PET-OMAD-S (machine-learned potential) gives Ti6ZnSn (P-6m2) a lowest optical phonon at the zone centre (negative if imaginary) of 119.1 cm⁻¹.